DFT results

We ran vdW-DF2 on BCl₃(ads) on clean Ir(111) (molecularly adsorbed at 0.98 per nm²) (remark: the same calculation in r2SCAN+rVV10 missed its lab check; at best metastable, as a reacted form is lower in r2SCAN+rVV10) and found that its adsorption energy (negative if bound) is -0.38 eV.

When SiHMe3 adsorbed on hydroxylated monoclinic HfO2(-111), with 2.3 terminal OH and 2.3 bridging OH per nm² (molecularly adsorbed at 0.76 per nm²) is calculated with HSE06-D3//r2SCAN+rVV10 (remark: not checked against measurements), the adsorption energy (negative if bound) is -0.93 eV.

When AsH3 adsorbed on β-Si3N4(0001) with 6.0 F and 6.0 NH per nm² (coverage 0.67 per nm², intact) is calculated with RPBE-D3//r2SCAN+rVV10 (remark: not checked against measurements), the adsorption energy (negative if bound) is -0.27 eV.

When atomic H adsorbed on amorphous SiO2 with 4.1 Si-CH3 per nm² (areal density of adsorbates: 0.69 nm⁻²) is calculated with ωB97M-V//r2SCAN+rVV10 (remark: not checked against measurements; one small patch, and a learned potential made the glass; at best metastable, as a reacted form is lower in r2SCAN+rVV10), the adsorption energy (negative if bound) is 0.05 eV and the adsorption energy (against half a free H2 molecule) is 2.40 eV.

When H₂S on Si(111) terminated by one Cl atom per surface Si atom (molecularly adsorbed at 0.87 per nm²) is calculated with RPA+rSE@PBEsol//r2SCAN+rVV10 (remark: not checked against measurements), the adsorption energy (negative if bound) is -0.15 eV.

When benzotriazole adsorbed on amorphous Al2O3 with 7.2 OH per nm² (molecularly adsorbed at 0.90 per nm²) is calculated with r2SCAN+rVV10 (remark: not checked against measurements; one small patch, and a learned potential made the glass; the surface is metastable, as it has a lower form), the adsorption energy (negative if bound) is -1.53 eV.

We ran optB88-vdW//rev-vdW-DF2 on CH3NC(CH3)NCH2 adsorbed on Ru(10-11) (remark: the same calculation in rev-vdW-DF2 missed its lab check) and found that its adsorption energy (negative if bound) is -3.68 eV and its formation energy (against CH4(g), NH3(g) and H2(g)) is 2.35 eV.

When SiMe3Cl adsorbed on bare C54-TiSi2(001) (coverage 0.64 per nm², intact) is calculated with rev-vdW-DF2 (remark: not checked against measurements; the thin slab distorts; the surface is metastable, as it has a lower form; at best metastable, as a reacted form is lower in r2SCAN+rVV10), the adsorption energy (negative if bound) is -0.80 eV.